Simulation summary

Ti8CuNi2Pt (No. 139) by r2SCAN -> bulk modulus 152 GPa
Hf5MoFe4 (No. 123) by HSE06 -> calculated band gap Eg 0.00 eV
Sc2In2GaN5 (C2/m) by r²SCAN+SOC -> heat of formation -0.83 eV atom⁻¹
D022 VAl3, Hf-on-vanadium substitution (Hf_V), 1 of 9 replaced by PBEsol -> density of states within about 0.4 eV of the Fermi energy 0.316 states/eV per atom
Zr6NO (No. 155), C-on-O substitution (C_O), 1 of 4 replaced by r2SCAN -> density of states within about 0.4 eV of the Fermi energy 0.682 states/eV per atom
Hf3FeCo2 (No. 164), neutral vacant Fe site (Va_Fe), 36 atoms/cell by r2SCAN -> avg. 1NN radial relaxation around the defect (+ outward, − inward) -0.031 Å, largest host-atom relaxation distance 0.039 Å
V2PdAgS4 (No. 164), neutral Pd-on-Ag antisite defect (Pd_Ag), 32-atom cell, chemical potentials of the pure elements by SCAN (remark: doubtful: it includes the strain energy of another functional's geometry) -> E_form -0.20 eV
TiTaRu6 (No. 123) by SG4 -> density of states within about 0.4 eV of the Fermi energy 1.171 states/eV per atom
VCo4Ga3, (100)-oriented film, ≈8-Å-thick layer, film plane {110} in the underlying cubic frame by PBEsol -> work function Φ 4.88 eV
Be3Nb (R-3m), neutral Nb vacancy (16-fold site), 48-atom cell, Nb-rich by HSE06 (remark: doubtful: it includes the strain energy of another functional's geometry) -> E_form 4.23 eV
MnSbTe (P3m1), sheet, 1 layer by HISS (remark: doubtful: this k-mesh is coarse for a metal) -> work function Φ 4.96 eV
Mg19Sn2In3 (No. 1), dopants far apart by HSE06 -> density of states within about 0.4 eV of the Fermi energy 0.359 states/eV per atom